Calculated properties

Mg2GaPN4 (Pmn21)
functional: PET-OMat-S (machine-learned potential)
K_0: 152 GPa

rock-salt tin(II) telluride (No. 225)
functional: LDA
K_0: 52 GPa
measured: bulk modulus 42 GPa (rock-salt)

InGaBP3 (Imm2)
functional: PET-MAD-S 1.6 (machine-learned potential)
K_0: 95 GPa

Y-Pd-Ag-Ga compound YPd2AgGa2 (No. 164)
functional: PET-OMat-S (machine-learned potential)
K_0: 97 GPa

RhCu2 (C2/m)
functional: PBEsol
K_0: 203 GPa

Mo-Cu-Ni compound MoCuNi2 (No. 139)
functional: PBEsol
K_0: 239 GPa

GeN2OTi (No. 9)
functional: MACE-MPA-0 (machine-learned potential)
K_0: 59 GPa

titanium niobium gallium carbide (TiNbGaC) (No. 187)
functional: PBEsol
K_0: 175 GPa

Sc3Se2Te2 (No. 12)
functional: HSE06
K_0: 49 GPa

bismuth phosphide (BiP5) (No. 8)
functional: rev-vdW-DF2
K_0: 35 GPa

magnesium germanium arsenide (No. 33)
functional: PBEsol
K_0: 56 GPa

Al5As2P3 (No. 160)
functional: PET-OMat-S (machine-learned potential)
K_0: 75 GPa

ruthenium palladium arsenide (RuPdAs) (No. 216)
functional: HSE06
K_0: 205 GPa

silver lanthanum fluoride (AgLaF4) (No. 123)
functional: PET-OMAD-S (machine-learned potential)
K_0: 166 GPa

ZnLaSn (I4/mmm)
functional: SevenNet-0 (machine-learned potential)
K_0: 53 GPa

Al6As2P3Sb (No. 156)
functional: PBEsol
K_0: 74 GPa

magnesium mercury zinc telluride (MgHg2ZnTe4) (No. 156)
functional: PBEsol
K_0: 41 GPa

Au-Sn-In compound AuSnIn2 (No. 6)
functional: SevenNet-0 (machine-learned potential)
K_0: 48 GPa

palladium platinum arsenide (PdPt2As2) (No. 166)
functional: PET-OMat-S (machine-learned potential)
K_0: 136 GPa

Ti-Mo-Ru compound TiMo2Ru (No. 71)
functional: PET-MAD-S 1.6 (machine-learned potential)
K_0: 172 GPa

yttrium indium gallium nitride (YIn3GaN5) (No. 160)
functional: PET-OMAD-S (machine-learned potential)
K_0: 131 GPa

In-Ga-Bi compound InGaBi2 (No. 122)
functional: PET-MAD-S 1.6 (machine-learned potential)
K_0: 36 GPa

Pd-Co-Cu-In compound Pd3Co2CuIn6 (No. 148)
functional: PBEsol
K_0: 106 GPa

Ba2BrLiO2 (No. 166)
functional: PBEsol
K_0: 45 GPa